DFT (PBEsol) predicts that SrCa2N2 (space group P-3m1) has an incompressibility of 69 GPa.
hybrid DFT (HSE06) predicts that WMnAl (space group I4mm) has an incompressibility of 226 GPa.
DFT (LDA) predicts that Al4PAsSb2 (space group Amm2) has an incompressibility of 67 GPa.
PET-MAD-S 1.6 (machine-learned potential) predicts that Zr3HfCN3 (space group Amm2) has an incompressibility of 216 GPa.
PET-MAD-S 1.6 (machine-learned potential) predicts that YSc2InN4 (space group I4/mmm) has an incompressibility of 182 GPa.
DFT (PBEsol) gives NbTi3Si4 (space group Pm) an incompressibility of 167 GPa.
MACE-MPA-0 (machine-learned potential) gives AgCd2GaO4 (space group Pmn2_1) an incompressibility of 88 GPa.
PET-MAD-S 1.6 (machine-learned potential) predicts that Fr2Na3Br5 (space group C2/m) has an incompressibility of 15 GPa.